Calculated properties

crystal; space group; system; method; result; experiment
AlBiO3; Pca21; -; DFT (r2SCAN); formation energy -2.25 eV/atom; -
Ca3B2N4; Pm-3m; no spin; DFT (r2SCAN); computed energy gap 2.57 eV; -
C2NF3; R3m; -; HSE06+D3; volume 15.4 A^3/atom; -
WAl2N4; P21/c; -; DFT (r2SCAN); formation energy -1.01 eV/atom; -
V2Ti2O7; C2/m; -; r²SCAN+DMFT at 600 K, paramagnetic; "largest DMFT instantaneous on-site magnetic moment (z component) 2.13 μB; largest long-lived local moment along one axis in paramagnetic DMFT 1.94 μB; PM-phase electronic gap within DMFT 1.5 eV"; -
GaCr8Ge3C4; P-6m2; -; DFT (r2SCAN); bulk modulus B 153 GPa; -
SnZnAu3Fe3Mo; P4mm; -; DFT (r2SCAN); "energy relative to the most stable decomposition products 71 meV atom⁻¹; E_coh 3.86 eV/atom; total DOS at the Fermi energy 0.48 per eV per atom"; -
krypton(II) fluoride (KrF2); P212121; -; r²SCAN+rVV10; volume 19.5 A^3/atom; -
In2NiCaO5; C2/m; -; r²SCAN+U; "mass per unit volume 6.33 g/cm3; energy relative to the most stable decomposition products 32 meV atom⁻¹"; -
BeMgTe2; I-42d; -; r²SCANh; computed energy gap 3.03 eV; -
c-boron nitride; -; -; DFT (r2SCAN); formation energy -1.30 eV/atom; formation enthalpy -266.1 kJ/mol (cubic (c-BN), 298 K)
Nb4CrSe8; P63/mmc; -; r²SCAN+rVV10; net spin moment 0.00 μB per atom; -
Mg3ZrO5; C2/m; -; DFT (r2SCAN); volume 11.3 A^3/atom; -
Zn2ZrO4; R-3m; -; DFT (r2SCAN); computed energy gap 2.81 eV; -
Mg6ZnFe17O31N; P1; -; DFT (r2SCAN); net spin moment 0.98 μB per atom; -
Au2Sr3O4; Pnma; -; DFT (r2SCAN); net spin moment 0.00 μB per atom; -
PtY2O5; P21/c; no spin; DFT (r2SCAN); volume 12.6 A^3/atom; -
Na2MgIn7; P-4m2; -; DFT (r2SCAN); volume 27.7 A^3/atom; -
Ni4ScP2; P42/mnm; (211) surface plane, no spin; DFT (r2SCAN); work function φ 4.51 eV; -
RuTiYO6; P-31c; -; DFT (r2SCAN); "mass per unit volume 5.07 g/cm3; E_coh 6.21 eV/atom"; -
Rh2MnAl; P4/mmm; -; DFT (r2SCAN); "maximum magnetic moment on an individual atom 3.97 μB; spontaneous magnetization 0.00 T; absolute value of the spin polarization at E_F 0.00 %; energy of the lowest non-ferromagnetic order relative to the ferromagnetic state -21 meV per magnetic atom"; -
manganese diselenide (MnSe2); Pnnm; -; DFT (r2SCAN); "mass per unit volume 5.28 g/cm3; energy relative to the most stable decomposition products 75 meV atom⁻¹; E_coh 3.36 eV/atom"; -
MoCrO3; R3c; -; r²SCAN+U; formation energy -2.12 eV/atom; -
Ti2Ni3As4; Pm; -; r²SCAN+rVV10; formation energy -0.63 eV/atom; -